PdAu6Cd (space group I4/mmm), (114) facet, slab: large by r²SCAN => H adsorption energy (r2SCAN) -0.11 eV, O adsorption energy (r2SCAN) 1.87 eV, hydrogen adsorption energy minus oxygen adsorption energy with the r2SCAN meta-GGA functional -1.98 eV
KAg2Se2 (space group I4/mmm) by r²SCAN => volume per atom 24.8 Å³ per atom
Mn7Al2Bi6 (space group C2/m) by r²SCAN => shear modulus μ 24 GPa, Young modulus 62 GPa
BaCu2O2 (space group I4_1/amd) by r²SCAN+rVV10 => shear modulus μ 23 GPa, Young modulus 64 GPa
BaMn3Co8Sn3Sb2 (space group P4/mmm) by r²SCAN => magnetic moment 0.00 μB per atom
Y6Ge4SiTe (space group Cmcm) by r²SCAN, quasi-harmonic to first order => direction-averaged linear expansion coefficient αL(300 K) computed with the r2SCAN functional 12.3 ppm/°C, linear thermal expansivity α averaged from 300 K to 1000 K using the r2SCAN meta-GGA 12.8 ppm/°C, r2SCAN-calculated mean Grüneisen constant at 300 K 1.63, constant-volume thermal pressure coefficient at 300 K from the r2SCAN functional 2.74 MPa/K
MnGaO3 (space group Ibca) by r²SCAN => volume per atom 10.2 Å³ per atom
Li2Ni23O24 (space group P2/m) by r²SCAN => E_form -1.19 eV atom⁻¹
CsDyO2 (space group P6_3/mmc) by HSE (remark: 4f levels left out) => calculated electronic band gap 4.18 eV
NiPtBe2 (space group P4/mmm) by r²SCAN => volumetric mass density 11.22 g/cc, cohesive energy (E_coh) 5.09 eV atom⁻¹, DOS at the Fermi level 0.291 per eV per atom
LaPt4Hg (space group P6_3mc) by r²SCAN => magnetic moment 0.00 μB per atom
InRhO4 (space group P2_1/c) by r²SCAN => magnetic moment 0.00 μB per atom